Computed values

Task: estimate the PBEsol result for Sc2Ag3 (110) (I4/mmm, tetragonal) (4.9 Å thick film).
Answer: surface energy 1.23 J/m²

Q: What does PBEsol give for a neutral Pd-on-Pt antisite (site 4 of 4) in Pt9Pd2Sb (P4/mmm, tetragonal) (supercell size: 24 atoms)?
A: The density of states within about 0.4 eV of the Fermi level is 1.184 states/eV per atom.

Task: estimate the HSE06 result for a Se atom occupying a Br lattice site (site 1 of 2) in Rb2WClBr5 (I4mm, tetragonal) (1 in every 20 substituted).
Answer: density of states within about 0.4 eV of the Fermi level 0.297 states/eV per atom

Task: estimate the HISS result for CrGe2F6 (P-1, triclinic).
Answer: net moment 0.44 μB per atom